With r²SCAN+rVV10, we obtain for the reaction Hf-O + NH3 → Hf-NH2 + H-O of one molecule with one Hf-O bond in amorphous HfO2 (at one 3.55 Å bond picked for a low transition state, with the attacked Hf bonded to 6 O, and the leaving O to 3 Hf at angles of 85°, 95° and 126° to the bond, with the molecule beside it, before it reacts) (remark: a learned potential made the glass; other bonds change too) an internuclear distance r between the attacked hafnium and the leaving oxygen of 3.49 Å, an internuclear distance r between the attacked hafnium and the nitrogen of the attacking molecule of 2.43 Å, a d(N_molecule–H_transferred) of 1.08 Å and a distance between the leaving-group oxygen and the transferring hydrogen of 2.54 Å.
Calculations on the reaction Ga(CH3)3(g) → Ga(CH3)2* + CH3* (dissociative adsorption) at two atoms of one trimer (bare As and bare As) on bare (111)B face of GaAs reconstructed with 2×2 periodicity (1.66 nm² surface cell) with transition-state theory on HSE06-D3(BJ)//r²SCAN+rVV10 (remark: r2SCAN+rVV10 missed its lab check on barriers) yield a log₁₀ of the rate of crossing the barrier from the gas, per free site, in s⁻¹, at p = 1 Torr and T = 400 °C of -6.1, a log₁₀ of the rate of crossing the barrier from the gas, per free site, in s⁻¹, at p = 1 Torr and T = 550 °C of -4.9, a log₁₀ of the rate of crossing the barrier from the gas, per free site, in s⁻¹, at p = 1 Torr and T = 700 °C of -4.0, a log10 of the rate constant in s⁻¹ from the adsorbed state at 400 °C of 1.1, a log10 of the rate constant in s⁻¹ from the adsorbed state at 550 °C of 3.2 and a log10 of the rate constant in s⁻¹ from the adsorbed state at 700 °C of 4.6.
With hybrid DFT (HSE06), we obtain for the N_C–V_Si pair in 4H-SiC (lowest-energy configuration for each charge state) (remark: not checked against measurements) a relaxation volume ΔV_rel of the 0 charge state of 0.7 Å^3, a biaxial strain coefficient of the formation energy, (001) plane, tensile strain positive, charge state q = 0 of 55 meV/%, a dE_f/dε for uniaxial stress ∥ [100] (ε > 0 in tension, q = 0, min. over orientations) of 6 meV/% and a highest slope of formation energy vs. tensile strain among defect orientations, uniaxial stress along [100], charge 0 of 30 meV/%.
With rev-vdW-DF2//r²SCAN+rVV10, we obtain for SiHMe3 adsorbed on β-Si3N4(0001) with 6.0 NH2 and 6.0 NH per nm² (coverage 0.67 per nm², intact) (remark: not checked against measurements) an adsorption energy (negative if bound) of -0.36 eV.
With r²SCAN+rVV10, we obtain for one Au adatom on unsupported pentagonal single-layer PdS₂ (remark: not checked against measurements) a binding energy of the free neutral atom to the sheet (positive if bound) of 1.50 eV.
Calculations on gaseous vtms (10 Pa in 100 Pa of N2, vtms: vinyltrimethylsilane, SiC5H12) with unimolecular rate theory on ωB97M(2)//PBE0-D3(BJ) (remark: the same calculation in ωB97M-V missed its lab check on main-group rates; faster routes may be missing) yield a common logarithm of the upper bound to the total one-step unimolecular thermal decomposition rate in s⁻¹ at 100 °C of -35.1, a common logarithm of the upper bound to the total one-step unimolecular thermal decomposition rate in s⁻¹ at 200 °C of -23.7, a common logarithm of the upper bound to the total one-step unimolecular thermal decomposition rate in s⁻¹ at 300 °C of -16.3, a common logarithm of the upper bound to the total one-step unimolecular thermal decomposition rate in s⁻¹ at 400 °C of -11.1 and a lower bound on decomposition temperature T_dec, defined by a total one-step unimolecular rate of 0.01 s⁻¹ of 695 °C.
Calculations on the reaction Rh(hfac)(CO)2* + O* → Rh(CF3C(O)CC(CF3)O)(CO)2* + OH* on Rh(211) (hfac: hexafluoroacetylacetonate) with r²SCAN+rVV10//rev-vdW-DF2 (remark: this method puts whole depositions too far uphill; the slab's lower magnetic state isn't used) yield a reaction energy at infinite separation of the adsorbed species of -0.23 eV.
With r²SCAN+rVV10, we obtain for an M-phase (P21/c) Hf₀.₅Zr₀.₅O₂ (001) film with 6 layers of metal ions and vacuum on both sides (Hf/Zr alternating plane by plane, after adsorption of 2 HCl per side per 27 Å² cell) (remark: not checked against measurements; sensitive to the arrangement of H) an effective coordination number in cation layer 1, counted from the surface with the higher vacuum level of 6.7, an effective coordination number in cation layer 2, counted from the surface with the higher vacuum level of 6.6, an effective coordination number in cation layer 3, counted from the surface with the higher vacuum level of 6.7, an effective coordination number in cation layer 4, counted from the surface with the higher vacuum level of 6.7, an effective coordination number in cation layer 5, counted from the surface with the higher vacuum level of 6.6 and an effective coordination number in cation layer 6, counted from the surface with the higher vacuum level of 6.6.
Calculations on an O atom (bonded to 4 Zn; 3.24 Å from the defect) at an O vacancy holding one H (charge +1; as H on metal; the missing O was bonded to 2 In and 1 Zn; nearest metals Zn at 1.8 Å, In at 2.1 Å, Zn at 2.7 Å, In at 2.7 Å and Zn at 2.9 Å) in amorphous In-Zn mixed oxide with a molar In-to-Zn ratio of 1:3 with LAK on r²SCAN geometries (remark: such values missed their lab check; a learned potential made the glass; includes a lasting rearrangement of the glass) yield a ¹⁷O quadrupolar coupling constant C_Q of -2.49 MHz.
With r²SCAN+rVV10, we obtain for α-cristobalite SiO₂(101) with 4.9 single silanols per nm², in which 4.9 OH per nm² have been replaced by F (1.63 nm² surface cell) a modification-induced vacuum level shift, measured against the potential deep inside the slab of 1.08 eV.
With rev-vdW-DF2, we obtain for HCOOH adsorbed on Ru(0001) precovered with 1.3 PhEt per nm² (1.59 nm² cell, PhEt: ethylbenzene) (remark: this method missed its lab check on clean surfaces) an adsorption energy E_ads (negative = bound) of -0.73 eV.
With DFT (r2SCAN), we obtain for the D513 Ni2Al3(11-20) / 4 atomic planes of hcp Ru(0001) / D513 Ni2Al3(11-20) junction (listed from the bottom up, matched at 2:11:2 surface cells, strained by up to 3%, each crystal's close-packed rows turned from the last one's by 2° then 2°) (remark: an idealized interface) a net Bader charge on the lower Ni₂Al₃ per unit interface area of 5.9 e/nm², a ruthenium net Bader charge per unit area of -11.7 e/nm² and a net Bader charge per unit area of the upper Ni₂Al₃ of 5.9 e/nm².
With rev-vdW-DF2, we obtain for the Cl_Cu defect 2.5 Å below the Cu(110) surface a vertical offset of Cl above the highest atoms of the clean substrate of -2.63 Å, an off-site relaxation distance of chlorine of 0.15 Å, a distance between Cl and the closest Cu atom of 2.47 Å, a q_Bader(Cl) of -0.55 e and a largest shift in a host atom's position of 0.17 Å.
Calculations on randomly distributed Al_Ti substitutional defects in TiAl (P4/mmm) (Ti-site fraction 24%, overall site fraction 11.8/100) with DFT-PBEsol yield a typical nearest-neighbor distance d(Ti–Ti) of 2.79 Å, a typical d_NN(Ti→Al) of 2.73 Å and a typical nearest-neighbor distance d(Al–Al) of 2.76 Å.
With DFT (r2SCAN), we obtain for glide by [001] on the (100) slip plane of Nb (Im3̄m) (remark: not checked against measurements) a γ_us (normal relaxation only) of 2041 mJ/m², a normalised shear displacement at the peak of the γ-line, out-of-plane relaxation only of 0.5 and an ideal shear strength (atoms relaxed only normal to the slip plane) of 20.91 GPa.
Calculations on tetrakis(dimethylamido)hafnium adsorbed on a full inhibitor layer of acetylacetone (enol) (bound by Hacac + OH* → C5H7O2* + H2O; 2.0 per nm²) on amorphous TiO2 with 4.1 OH per nm² (1.46 nm² cell) with rev-vdW-DF2//r²SCAN+rVV10 (remark: not checked against measurements; one patch of a glass that a learned potential made) yield an adsorption energy for molecular (undissociated) adsorption, negative if favourable of -0.80 eV.
Calculations on Pd_In in cubic InAs (F4̄3m) with hybrid DFT (HSE06) yield a shortest Pd–As bond length, q = 0 of 2.46 Å and a magnitude of the Pd displacement from its lattice site for defect charge 0 of 0.05 Å.
Calculations on the gas-phase reaction HfCl3(NHEt) → HfHCl3 + HN=CHMe with CCSD(T)//PBE0-D3(BJ) (remark: not checked against measurements) yield a molar enthalpy of reaction, Δ_rH_m, at 298 K of 222.8 kJ/mol.
Calculations on the nitrogen-on-oxygen substitutional defect in amorphous indium-gallium-zinc oxide (In:Ga:Zn molar ratio of 2:2:1) (O site originally coordinated by three In (2.12, 2.19, 2.25 Å) and one Zn (2.13 Å)) with hybrid DFT (HSE06) (remark: a learned potential made the glass; not checked against measurements, and a related check on crystals missed; a single hole may be bound too weakly; one site in one model) yield a (+/0) CTL below the CBM of 0.51 eV, a (0/−) CTL below the CBM of 1.14 eV, a (+/0) CTL above the VBM of 1.91 eV and a (0/−) CTL above the VBM of 1.27 eV.
With r²SCAN+rVV10//rev-vdW-DF2, we obtain for the surface reaction Al(CH₃)₂(ads) + TaI₅(ads) → Al(CH₃)₂I(ads) + TaI₄(ads) on Al-terminated Al₃Ta(110) (remark: the same calculation in rev-vdW-DF2 missed its lab check; a lower minimum lies just before the saddle; further bonds break past the saddle; the top lies below the separated reactants or products) an activation energy relative to the separately adsorbed reactants of -0.21 eV.
With DFT (r2SCAN), we obtain for amorphous W₂N with one added Ti atom (initial guess: largest voids, structure relaxed, mean across sites) (remark: not checked against measurements; a learned potential made the glass; the glass settled further at some sites) a dissolution energy relative to bulk Ti of -1.78 eV.
With rev-vdW-DF2, we obtain for Mo(N(CH3)2)4 adsorbed on Mo(110) precovered with 1.7 N(CH3)2 per nm² (surface cell area 1.75 nm²) (remark: this method missed its lab check on clean surfaces) an adsorption energy E_ads (negative = bound) of -3.63 eV.
With ωB97M-V//ωB97X-D3(BJ), we obtain for the gas-phase bond fission of SbOF₂ yielding SbF₂ + O (remark: not checked against measurements) a bond strength (BDE, 0 K) of 3.16 eV.
Calculations on an H atom (of a hydroxyl; nearest O at 0.987 and 1.96 Å; its O has Ga at 2.05 Å (which has 4 O), In at 2.30 Å (6 O), In at 2.39 Å (5 O)) at an O vacancy holding two H (charge +2; as one H on metal and a hydroxyl; the missing O was bonded to 2 In, 1 Ga and 1 Zn; nearest metals Ga at 1.7 Å, Zn at 2.0 Å, In at 2.6 Å, In at 2.9 Å and Ga at 3.1 Å) in InGaZnO₄ (amorphous, low density, 5.53 g/cm³) with LAK on r²SCAN geometries (remark: such values missed their lab check, which had only other elements; a learned potential made the glass) yield a ²H QCC (C_Q) of 0.234 MHz and an EFG asymmetry parameter η of 0.03.
With scalar-relativistic r²SCAN, we obtain for an isolated Al⁰–Fe⁰ atom pair (most stable electronic state found within the spin-unrestricted approach) a net number of unpaired electrons at 1 Å of 1, a net number of unpaired electrons at 1.1 Å of 1, a net number of unpaired electrons at 1.2 Å of 3, a net number of unpaired electrons at 1.3 Å of 3, a net number of unpaired electrons at 1.4 Å of 3 and a net number of unpaired electrons at 1.5 Å of 3.
Calculations on the gas-phase reaction SiH3(NHMe) → SiH4 + HN=CH2 with transition-state theory on PBE0-D3(BJ) (remark: not checked against measurements) yield a log10[k∞(200 °C)/s⁻¹] of -23.9, a log10[k∞(300 °C)/s⁻¹] of -17.5 and a log10[k∞(400 °C)/s⁻¹] of -13.0.
Calculations on HCl adsorbate on a hydroxylated α-Al₂O₃(0001) surface with a bridging OH coverage of 15.3 per nm² (non-dissociative adsorption, θ = 0.73 nm⁻²) with rev-vdW-DF2//r²SCAN+rVV10 (remark: not checked against measurements; at best metastable, as a reacted form is lower in r2SCAN+rVV10) yield an adsorption energy (negative if bound) of -0.45 eV.
Calculations on an In DB (neighbors: 2 As, 1 O) near the HfO₂/InAs(001) interface (In-terminated InAs) (0.3 Å into the InAs from interface 1, the upper cation-terminated (001) face of InAs against HfO2, total charge 0, reaction: In• + H2 → In-H + H) with r²SCAN+rVV10 + transition-state theory with a kT/h prefactor (remark: one path at one site in one model; the released atom ends up bonded, not free; an end point may not be fully relaxed; not checked against measurements) yield a log10 k_f (k_f in s⁻¹, ZPE-corrected) at 125 °C of -1.7 and a log10 k_f (k_f in s⁻¹, ZPE-corrected) at 400 °C of 4.5.
Calculations on the reaction Ru(tmm)(CO)3* → Ru(CH2C(CH)CH2)(CO)3* + H* on Al-terminated RuAl(100) precovered with 1.9 tmm per nm² (1.61 nm² cell, tmm: trimethylenemethane) with RPBE//rev-vdW-DF2 (remark: any barrier to entering the layer is left out) yield an apparent activation barrier, referenced to the gas-phase reactant of 1.46 eV.
Calculations on Nᵢ in Hf₂Si (I4/mcm) with RPBE + defect scattering theory (remark: not checked against measurements) yield a Tr(Δρ_0)/(3c) (c → 0) of 61.7 μΩ cm per at.%.
With hybrid DFT (HSE06), we obtain for an O vacancy near the interface of amorphous Al2O3 on amorphous InGa3Zn2O8 (0.4 Å into the amorphous Al2O3 from interface 2) (remark: one site in one model; a metastable level; a nearby site is lower; a lower state of another sort isn't counted; this method missed its lab check) an ε(+1/0) − E_VBM, a-InGa₃Zn₂O₈ of 2.74 eV.
Calculations on wurtzite ZnO with 8.33% Be on the cation sublattice (no applied stress, one SQS realization with cell contents Zn₄₄Be₄O₄₈, uniformly poled (one domain)) with r²SCAN+rVV10 yield a clamped-ion piezoelectric coefficient e33 of -0.67 C/m², an internal-strain part of the piezoelectric stress constant e33 of 1.96 C/m² and a frozen-ion elastic constant C33 of 326 GPa.